Calculated properties

We ran r2SCAN on HSE06 geometries on a substitutional iron impurity at the gallium site in indium gallium zinc oxide (InGaZnO4) in P2/m (Ga and Zn ordered in rows, charge +1, spin 2, about Cs symmetry, nucleus: In with 6 O at 2.13 to 2.33 Å, 3.66 Å from the atom with the most spin, mean of 2 alike) (remark: the isotropic part lacks core polarization) and found that its Fermi contact hyperfine parameter a of ¹¹⁵In is 3.66 MHz and its ¹¹⁵In dipolar hyperfine coupling T (A∥ = A_iso + 2T) is 0.83 MHz.

We ran HSE06-D3(BJ)//r2SCAN+rVV10 with a CCSD(T) cluster correction on the reaction O-H* + NbCl5 → O-NbCl4* + HCl (first ligand exchange) on (101)-oriented alpha-cristobalite SiO2 with a silanol number of 4.9 OH/nm2 (all single silanols) (1.63 nm² cell) (remark: not checked against measurements) and found that its ΔE_ads of the pre-reaction complex (negative when bound) is -1.16 eV, its reaction energy with reactants and products at infinite separation is -0.78 eV, its net energy change for adsorption plus surface reaction, starting from separated reactants and excluding product desorption is -1.09 eV and its desorption energy of the gaseous byproduct is 0.31 eV.